Simulation summary

- ScAl5N6(10-10) slab in P31m, 4.8 Å slab: MACE-MPA-0 (machine-learned potential) surface energy σ 2.12 J/m2
- PdNi3 in R-3m, (10-10) surface, 3.7 Å film: PET-OMat-S (machine-learned potential) surface energy σ 1.93 J/m2
- NiF3(11-20) slab in R-3, 4.8 Å slab: DFT-r2SCAN (remark: doubtful: the cells may be in different spin or electronic states, so their differences needn't come from the stated change) surface energy σ 0.78 J/m2
- ZrMo2SiC4 in P3m1, (11-20) surface, 3.4 Å film: PET-OMat-S (machine-learned potential) surface energy σ 1.73 J/m2
- Pt3Cu4(11-20) slab in R3m, 4.0 Å slab: DFT-PBEsol surface energy σ 2.21 J/m2
- V2WSi2(100) slab in P4/mbm, 12.9 Å slab: r2SCAN+SOC (remark: doubtful: it includes the strain energy of another functional's geometry) surface energy σ 2.50 J/m2
- V3C(110) slab in Cmcm, 8.4 Å slab: DFT-HSE06 (remark: doubtful: it includes the strain energy of another functional's geometry) surface energy σ 3.58 J/m2
- Co5Pd(10-10) slab in P-3m1, 6.6 Å slab: DFT-PBEsol surface energy σ 2.50 J/m2
- CoNiB in Fdd2, (010) surface, 9.2 Å film: DFT-PBEsol surface energy σ 2.66 J/m2
- CsCNSe(100) slab in Pnma, 4.0 Å slab: DFT-r2SCAN surface energy σ 0.12 J/m2
- HfSnGe2O8 in Cmmm, (100) surface, 9.7 Å film: DFT-PBEsol surface energy σ 1.17 J/m2
- ZrPtGe(001) slab in Pnma, 15.3 Å slab: DFT-HSE06 (remark: doubtful: it includes the strain energy of another functional's geometry) surface energy σ 2.39 J/m2